Simulation summary

With r²SCAN, we obtain for the point defect H_i in TiAl3 (titanium trialuminide) (#139) (additional low-energy H_i geometry, neighbours Al ×3 and Ti ×2, nearest pristine-lattice Al site at 1.72 Å) a closest H-Al contact of 1.86 Å and a closest H-Ti contact of 1.93 Å.
With a collision-limit estimate on CCSD(T)//PBE0-D3(BJ), we obtain for the gas-phase reaction GaMe(NMe2)2 → Ga(NMe2)2 + Me (remark: not checked against measurements) a log10 of an upper bound on the high-pressure rate constant in s⁻¹ at 200 °C of -17.9, a log10 of an upper bound on the high-pressure rate constant in s⁻¹ at 300 °C of -11.6 and a log10 of an upper bound on the high-pressure rate constant in s⁻¹ at 400 °C of -7.2.
With r2SCAN on HSE06 geometries, we obtain for the (W_In–V_In) defect complex in InGaZnO4 (IGZO) (#10) (Ga and Zn ordered in rows, charge +1, spin 1/2, on the In site with 6 O at a mean 2.19 Å and the In site with 6 O at a mean 2.19 Å, about C1 symmetry, nucleus: In with 6 O at 2.09 to 2.28 Å, 2.23 Å from the atom with the most spin) an e²Qq/h of ¹¹⁵In of 146 MHz and a Voronoi spin population of the atom of -0.006 electrons.
With B2GP-PLYP-D3(BJ)//ωB97X-D3(BJ), we obtain for the gas-phase ion-pair formation e⁻ + SiMe2F2 → SiMe2F⁺ + F⁻ + e⁻ (remark: not checked against measurements) a thermochemical threshold at 0 K of 10.32 eV.